wurtzite GaN [P6_3mc, #186], Mn on the Ga site next to Al on the Ga site (Mn_Ga–Al_Ga), charge -1, spin 5/2, about C1 symmetry, nucleus: N with 3 Ga at 1.90 to 1.91 Å and 1 Mn at 2.08 Å, 2.08 Å from the atom with the most spin | PBEsol on HSE06 geometries | isotropic hyperfine parameter A_iso of ¹⁴N: 1.30 MHz | nitrogen-14 anisotropic hyperfine parameter (A∥ − a)/2: 0.38 MHz | ¹⁴N quadrupole coupling constant e²qQ/h: -1.35 MHz | integrated spin magnetization in the atom's Voronoi volume: 0.091 electrons
In-Ga-O in the amorphous phase (In:Ga at. ratio 2:1), O atom (bonded to 2 In and 1 Ga; 3.02 Å from the defect) at an O vacancy (charge 0; the missing O was bonded to 4 In; nearest metals In at 1.6 Å, In at 2.2 Å, In at 2.2 Å, In at 2.6 Å and In at 3.6 Å) | r2SCAN (remark: not checked against measurements; a learned potential made the glass; with the core hole its sign may differ) | initial-state ΔBE(O 1s) vs. the O mean in the defect-free film: -0.69 eV | change in the atom's initial-state O 1s binding energy on introducing the defect: 0.09 eV
initially bare monoclinic WO3(001), after adsorbing 0.9 HF per nm², 1.08 nm² cell | r2SCAN+rVV10 (remark: from a provisional projection) | F–W ICOHP averaged over added F coordinated to 1 H and 1 W: -1.78 eV | mean F–W ICOBI bond order of added F atoms bonded to 1 H and 1 W: 0.17 | average F–H ICOHP of added F atoms bonded to 1 H and 1 W: -8.33 eV | ICOBI F–H bond order averaged over added F with 1 H and 1 W neighbors: 0.56
otherwise Cl-passivated Ge(001)-2×1 surface, reaction NH3(g) → NH2* + H* (dissociative adsorption) at the two atoms of one dimer (bare Ge and bare Ge), 2.56 nm² slab cell | transition-state theory on HSE06-D3(BJ)//r2SCAN+rVV10 (remark: r2SCAN+rVV10 missed its lab check on barriers) | common logarithm of the rate constant in s⁻¹ for the adsorbed reactant to cross the barrier at 300 °C: -1.6 | common logarithm of the rate constant in s⁻¹ for the adsorbed reactant to cross the barrier at 400 °C: 0.5 | common logarithm of the rate constant in s⁻¹ for the adsorbed reactant to cross the barrier at 500 °C: 2.1
In-Ga-Zn oxide (amorphous, 2:1:1 metal atomic ratio), O atom (bonded to 2 In and 1 Zn; 3.08 Å from the defect) at an O vacancy (charge +2; the missing O was bonded to 2 Ga and 1 Zn; nearest metals Ga at 1.8 Å, Zn at 1.9 Å, Ga at 2.7 Å, Ga at 2.7 Å and Ga at 3.4 Å) | r2SCAN (remark: not checked against measurements; a learned potential made the glass; without the cell's charged background, about 0.2 eV higher per unit of positive charge; with the core hole its sign may differ) | initial-state ΔBE(O 1s) vs. the O mean in the defect-free film: -0.18 eV | change in the atom's initial-state O 1s binding energy on introducing the defect: 0.26 eV
SiH3(NMe2) adsorbed on β-Si3N4(0001) with 6.0 Cl and 6.0 NH per nm², coverage 0.67 per nm², intact | r2SCAN+rVV10 | shortest adsorbate-surface H(ads)···Cl(surf) contact (non-bonded): 2.94 angstrom
alpha-quartz GeO2 [P3121], vacancy of Ge next to a vacancy of O, charge -2, atom: Ge with 4 O at 1.68 to 1.81 Å, 3.0 Å from the defect | r2SCAN ΔSCF (remark: such values missed their lab check; an unsure alignment) | Ge 2p BE shift vs. pristine crystal: -2.02 eV | Ge 2p BE shift due to initial-state effects, relative to the perfect lattice: -1.97 eV
regular Hf-O bond near the interface of amorphous HfO2 on monolayer WSe2, 2.4 Å into the amorphous HfO2 from interface 1, total charge 0, reaction: Hf-O + HF → Hf-F + H-O | RPBE (remark: one path at one site in one model; not checked against measurements) | energy of the initial state with respect to the neutral site plus free HF: 0.04 eV | ΔE_TS vs. neutral site + HF(g): 1.16 eV | final-state energy on the reaction path, measured from the unreacted neutral site and isolated HF: 0.00 eV
TaN [P-6m2], Bi migration by the vacancy mechanism, on N's site, paired with a vacancy of N | RPBE on r2SCAN geometries (remark: not checked against measurements; a structure wasn't relaxed in its final electronic state) | solute–vacancy binding energy (positive = attractive): 0.53 eV
CH3CH2I(ads) → CH3CHI(ads) + H(ads) on Ir(111) at a F precoverage of 11.6 nm⁻², simulation cell of 1.03 nm² in the surface plane | rev-vdW-DF2 (remark: this method missed its lab check on clean surfaces' barriers) | forward activation barrier from the adsorbed reactant: 0.76 eV | activation barrier for the back reaction starting from separately adsorbed products: 0.87 eV | transition-state destabilization relative to the clean surface, both energies referenced to the gas (positive = less stable): -1.25 eV
clean m-ZrO2(-111), surface O atom (bonded to 3 Zr, and to O of the adsorbate; 0.6 Å below the adsorbate-free surface's top heavy atom) beside adsorbed atomic O, θ = 0.75 nm⁻² | r2SCAN ΔSCF on r2SCAN+rVV10 geometries (remark: its lab check passed, but had no case like this) | initial-state part of BE(O 1s) − BE(substrate O 1s): 2.01 eV
TiSi2 [Cmcm], free-standing 0.45 nm diameter [001] nanowire, 4 atoms per repeat, as TiSi3 | PBEsol on rescaled r2SCAN geometries (remark: this method missed its lab check on elements' work functions; partly reconstructed from the ideal cut) | work function Φ: 4.20 eV
Ta-doped InGaZnO4 (R3m, 4% of Ga sites, 4.9×10²⁰ cm⁻³), non-SOC calculation, crystal with distinct Ga and Zn layers, ordered array of charge-neutral dopants, undoped lattice constants from r2SCAN | LAK on r2SCAN geometries (remark: the same calculation in HSE06 missed its lab check) | theoretical change in E_g on adding as many electrons to the undoped host in jellium: 0.012 eV | optical band gap widening (undoped host, same electron concentration, jellium background): 1.133 eV | Drude effective mass of the pure host with as many conduction electrons on a homogeneous positive background: 0.415 mₑ | unscreened ω_p of the jellium-compensated pristine host at equal electron concentration: 1.81 eV
tetragonal Ru2Al3 [I4/mmm, #139], freestanding 0.44-nm-thick (110)-oriented thin film, number of atomic layers N = 2 | r2SCAN (remark: this method missed its lab check on elements' work functions; magnetic here, unlike the bulk, perhaps spuriously) | work function Φ: 4.67 eV
m-HfO2, Ta on the Hf site next to C on the O site (Ta_Hf–C_O), charge 0, spin 1/2, on the O site with 4 Hf at a mean 2.20 Å, about C1 symmetry, nucleus: O with 4 Hf at 2.14 to 2.23 Å, 2.75 Å from the atom with the most spin | r2SCAN on HSE06 geometries (remark: this charge is never the stable one; in a test radical the isotropic part was over 25% off the all-electron value) | ¹⁷O A_iso: -6.31 MHz | uniaxial hyperfine constant b of the oxygen-17 nucleus (A∥ = a + 2b): -3.41 MHz
cubic Y2O3, Sb on the Y site (Sb_Y), 6-coordinate Y site, mean Y–O bond length 2.28 Å, spin-only moments 1 μB (charge +1) and 0 μB (charge 0) | HISS (remark: one charge is never the lowest (negative U); this method missed its lab check) | transition level ε(1+/0) measured from the VBM: 3.19 eV | transition level ε(1+/0) measured down from the CBM: 3.23 eV
the aqueous cleavage of the Sn-O bond of Sn(OH)-OSnOH (a cluster model of SnO) by HF2⁻, 3 further explicit waters, etchant at 1 mol/L, a path on which the metal first binds the new group | ωB97M-V/SMD//B3LYP-D4 (remark: this method missed its lab check; rough, as its top isn't a saddle; the metal has fewer neighbors than in many solids, so may react far more easily than its film; the metal may hold too few waters; ωB97M-V's barriers on metals are below measured ones; forms with a further bridge, which can be much lower, were left out) | free energy of activation ΔG_act (25 °C, max. rise from reactants or any prior minimum): 29.5 kJ/mol | log10 of the pseudo-first-order Eyring rate constant per bond in s⁻¹ at 25 °C and 1 mol/L etchant: 7.6
Si(100)-(2×1), with one Cl on each dimer atom, etch step (*Si)2(*SiCl)Si• + Cl2(g) → (*Si)2(*SiCl)SiCl + Cl(g) (the dangling bond taking Cl from Cl2), 1.18 nm² cell | r2SCAN+rVV10 | ZPE correction to the activation energy from the adsorbed state: -0.02 eV
interstitial H in amorphous In-Sn-Zn oxide (In:Sn:Zn = 3:1:2), Fermi level at the conduction band minimum, against ½H2 | HISS (remark: a learned potential made the glass; the activation energy is too high, to judge by measurements on In-Ga-Zn oxides) | standard deviation across samples of the minimum formation energy plus long-range diffusion barrier, charge +1: 0.08 eV
2H-WSe2 [P63/mmc], N on Se's site, 2H polytype, at the measured lattice, charge 0, C3v symmetry, local vibrational mode: the highest of 3 | r2SCAN | harmonic vibrational frequency: 590 cm⁻¹ | harmonic LVM frequency (defect nitrogen as ¹⁵N instead of ¹⁴N): 571 cm⁻¹
VOCl2 + SiCl4 abstraction channel of the gas-phase VOCl3 + SiCl3 reaction | ωB97X-D3(BJ) | Hirshfeld charge of V in the first product: 0.57 e | Si-Cl distance (new bond, second product): 2.02 angstrom | Mayer bond order of the new Si-Cl bond in the second product: 1.25 | charge on the silicon centre in the second product by Hirshfeld partitioning: 0.34 e
alpha-quartz SiO2 [P3221], C on Si's site next to S on O's site, charge +1, spin 1/2, about C1 symmetry, nucleus: O with 2 Si at 1.61 Å, 3.29 Å from the atom with the most spin | HSE06 | integrated p spin density inside the atomic PAW sphere: 0.007 electrons
the reaction Mo(CH2CHCH2)4* → Mo(CH2CHCH2)3(CH2CHCH)* + H* on Mo(110) precovered with 11.4 H per nm², 1.75 nm² cell | rev-vdW-DF2 (remark: this method missed its lab check on clean surfaces' barriers; any barrier to entering the layer is left out) | E_a,app (from the gas-phase reactant): -1.21 eV
gaseous Ru(CO)4(N2), name: tetracarbonyl(dinitrogen)ruthenium | binary-encounter-Bethe (BEB) theory on G0W0 levels//ωB97X-D3(BJ) (remark: not checked against measurements) | electron-impact TICS at 10 eV: 0.516 Å² | electron-impact TICS at 12 eV: 1.40 Å² | electron-impact TICS at 15 eV: 2.61 Å² | electron-impact TICS at 20 eV: 6.08 Å² | electron-impact TICS at 30 eV: 12.4 Å² | electron-impact TICS at 50 eV: 18.3 Å²